Computed values

bare RuAl(110), ordered monolayer of the sulfonic acid C8H18O3S (R-SO3H → RSO3* + ½ H2, R = octyl), 3.19 molecules per nm², 2 per cell by optB88-vdW on rev-vdW-DF2 geometries (remark: not checked against measurements; r2SCAN+rVV10's magnetism here may be an artefact; noisy by about 0.05 eV) → work function of the uncoated surface 4.92 eV
pristine RuO$_2$(110), ordered monolayer of the alcohol C12H26O (R-OH → RO* + H*, R = dodecyl, H* on a surface anion), 2-molecule cell, 5.1 molecules/nm² by r2SCAN+rVV10 on rev-vdW-DF2 geometries (remark: not checked against measurements; r2SCAN+rVV10's magnetism here may be an artefact) → work function of the uncoated surface 5.61 eV
pristine ZrN(100), ordered monolayer of the phosphonic acid C18H39O3P (R-PO(OH)2 → RPO3H* + ½ H2, R = octadecyl), 1-molecule cell, 3.18 molecules/nm² by optB88-vdW on rev-vdW-DF2 geometries (remark: not checked against measurements; noisy by about 0.05 eV) → work function of the uncoated surface 2.70 eV
bare Rh(111) surface, ordered monolayer of the alcohol C4H10O (R-OH → RO* + ½ H2, R = butyl), 1-molecule cell, 4.02 molecules/nm² by optB88-vdW on rev-vdW-DF2 geometries (remark: not checked against measurements; noisy by about 0.05 eV) → work function of the uncoated surface 5.46 eV
bare Al(111) surface, ordered monolayer of the carboxylic acid C12H24O3 (R-COOH → RCOO* + ½ H2, R = 11-hydroxyundecyl), 2-molecule cell, 4.15 molecules/nm² by optB88-vdW on rev-vdW-DF2 geometries (remark: not checked against measurements; noisy by about 0.05 eV) → work function of the uncoated surface 4.21 eV
bare Ir(111) surface, ordered monolayer of the thiol C2H6S (R-SH → RS* + ½ H2, R = ethyl), 1-molecule cell, 3.93 molecules/nm² by optB88-vdW on rev-vdW-DF2 geometries (remark: not checked against measurements; noisy by about 0.05 eV) → work function of the uncoated surface 5.77 eV
bare Ag(111) surface, ordered monolayer of the carboxylic acid C11H5F17O2 (R-COOH → RCOO* + ½ H2, R = 1H,1H,2H,2H-perfluorodecyl), 1-molecule cell, 3.47 molecules/nm² by optB88-vdW on rev-vdW-DF2 geometries (remark: not checked against measurements; noisy by about 0.05 eV) → work function of the uncoated surface 4.77 eV
bare Ti(0001) surface, ordered monolayer of the amine C8H19N (R-NH2 → RNH2*, R = octyl), 2-molecule cell, 5.39 molecules/nm² by BEEF-vdW on rev-vdW-DF2 geometries (remark: not checked against measurements; r2SCAN+rVV10's magnetism here may be an artefact) → work function of the uncoated surface 4.53 eV